When Fe on La's site in hexagonal La2O3 (P-3m1) (net spin 7 μB at charge +2 and 6 μB at charge +1) is calculated with HISS (remark: such values missed their lab check), the emission bandwidth at 0 K for electron capture by a center of charge +2 is 0.46 eV.
When the (V(In) + N(O)) complex in bixbyite indium sesquioxide (6-fold O-coordinated In site, mean distance 2.19 Å, total magnetic moment 0 μB for q = +2 and 1 μB for q = +1) is calculated with HISS (remark: it has rearranged away from the named sites; one charge is never the lowest (negative U); the host also self-traps holes; such values missed their lab check), the emission FWHM at 0 K for hole capture in charge state +1 is 0.60 eV.
We ran DD-r2SCAN on the Co(Al) defect in rhombohedral lanthanum aluminum oxide (R-3c, No. 167) (M_tot = 1 μ_B at q = +1, M_tot = 0 μ_B at q = 0) (remark: a lower electronic state was found; such values missed their lab check) and found that its emission bandwidth at 0 K for electron capture by a center of charge +1 is 0.53 eV.
We ran DD-r2SCAN on C on Si's site next to a vacancy of N in β-Si3N4 (P63/m) (on the N site with 3 Si neighbours at a mean 1.73 Å, net spin 0 μB at charge +1 and 1 μB at charge 0) (remark: such values missed their lab check) and found that its emission bandwidth at 0 K for electron capture by a center of charge +1 is 0.57 eV and its emission FWHM at 0 K for hole capture in charge state 0 is 0.81 eV.
We ran HISS on the Pt(Al) defect in α-aluminium oxide (R-3c, No. 167) (M_tot = 1 μ_B at q = -2, M_tot = 0 μ_B at q = -3) (remark: one charge is never the lowest (negative U); such values missed their lab check) and found that its emission FWHM at 0 K for hole capture in charge state -3 is 0.60 eV.
We ran DD-r2SCAN on the Mn(In) defect in zinc-blende indium(III) phosphide (M_tot = 4 μ_B at q = 0, M_tot = 5 μ_B at q = -1) (remark: depends on the cell's size; such values missed their lab check) and found that its emission bandwidth at 0 K for electron capture by a center of charge 0 is 0.11 eV and its emission FWHM at 0 K for hole capture in charge state -1 is 0.09 eV.
When the (S(Si) + Bi(Si)) complex in diamond cubic elemental silicon (M_tot = 0 μ_B at q = +1, M_tot = 1 μ_B at q = 0) is calculated with HISS (remark: it has rearranged away from the named sites; such values missed their lab check), the emission FWHM at 0 K for hole capture in charge state 0 is 0.08 eV.
When the C(Al) defect in w-aluminium nitride (M_tot = 1 μ_B at q = 0, M_tot = 0 μ_B at q = -1) is calculated with DFT-r2SCAN (remark: such values missed their lab check), the emission FWHM at 0 K for hole capture in charge state -1 is 0.80 eV.